Q: What does r²SCAN+U and HSE06 give for SrMn(SeO4)2 (R-3)?
A: The strongest infrared line is 850 cm-1, the strongest infrared line's intensity is 1933 km/mol, the total infrared intensity is 4986 km/mol and the highest polar longitudinal frequency is 914 cm-1.

Q: What does r2SCAN give for Nb3O7F (Cm)?
A: The strongest infrared line is 645 cm-1, the strongest infrared line's intensity is 2790 km/mol, the total infrared intensity is 18262 km/mol and the highest polar longitudinal frequency is 990 cm-1.

Task: estimate the r2SCAN result for albite (NaAlSi3O8).
Answer: strongest infrared line 978 cm-1, strongest infrared line's intensity 1683 km/mol, total infrared intensity 8827 km/mol and highest polar longitudinal frequency 1227 cm-1

Task: estimate the r2SCAN result for wurtzite GaP (P63mc).
Answer: strongest infrared line 360 cm-1, strongest infrared line's intensity 380 km/mol, total infrared intensity 601 km/mol and highest polar longitudinal frequency 396 cm-1
Measurements on GaP (zinc blende, F-43m) find a zone-centre LO phonon of 12.06 THz (298 K, Raman).

Q: What does r²SCAN and HSE06 give for SrCuIrO6 (C2)?
A: The strongest infrared line is 602 cm-1, the strongest infrared line's intensity is 1282 km/mol, the total infrared intensity is 5670 km/mol and the highest polar longitudinal frequency is 818 cm-1.

Task: estimate the r2SCAN result for CaYCuS3 (Cmcm).
Answer: strongest infrared line 217 cm-1, strongest infrared line's intensity 885 km/mol, total infrared intensity 2540 km/mol and highest polar longitudinal frequency 334 cm-1

Task: estimate the r²SCAN+rVV10 and r²SCAN result for Ag2InAlTe4 (I-4).
Answer: strongest infrared line 304 cm-1, strongest infrared line's intensity 531 km/mol, total infrared intensity 1259 km/mol and highest polar longitudinal frequency 315 cm-1

Task: estimate the r²SCAN+U and HSE06 result for FePO4·H2O (C2/c).
Answer: strongest infrared line 2858 cm-1, strongest infrared line's intensity 4136 km/mol, total infrared intensity 13227 km/mol and highest polar longitudinal frequency 2978 cm-1

Task: estimate the r²SCAN and HSE06 result for double perovskite Ba2TmRuO6.
Answer: strongest infrared line 535 cm-1, strongest infrared line's intensity 6415 km/mol, total infrared intensity 12591 km/mol and highest polar longitudinal frequency 716 cm-1

Task: estimate the r²SCAN+rVV10 and r²SCAN result for ottemannite Sn2S3.
Answer: strongest infrared line 185 cm-1, strongest infrared line's intensity 568 km/mol, total infrared intensity 2335 km/mol and highest polar longitudinal frequency 321 cm-1

Q: What does r2SCAN give for NaSb3F10 (P63)?
A: The strongest infrared line is 442 cm-1, the strongest infrared line's intensity is 1169 km/mol, the total infrared intensity is 4250 km/mol and the highest polar longitudinal frequency is 600 cm-1.

Task: estimate the r2SCAN result for PbYCuS3 (Pnma).
Answer: strongest infrared line 182 cm-1, strongest infrared line's intensity 817 km/mol, total infrared intensity 3248 km/mol and highest polar longitudinal frequency 306 cm-1